Calculated properties

When a surface Mo atom (bonded to 2 O and 10 Mo, and to F of the adsorbate; 1.1 Å below the adsorbate-free surface's top heavy atom) beside adsorbed atomic F on Mo(110)-(2×1) with 0.5 ML of O in threefold hollow sites (areal coverage of 0.89 per square nanometer) is calculated with r2SCAN ΔSCF on r2SCAN+rVV10 geometries (remark: its lab check passed, but had no case like this), the core-level Mo 3d5/2 binding energy (from the Fermi level, calibrated to one measured line) is 228.40 eV, the core-level Mo 3d5/2 binding-energy shift (relative to the substrate's own line) is 0.51 eV, the initial-state part of the Mo 3d5/2 shift (relative to the substrate's own line) is 0.63 eV and the final-state (screening) part of the Mo 3d5/2 shift (relative to the substrate's own line) is -0.12 eV.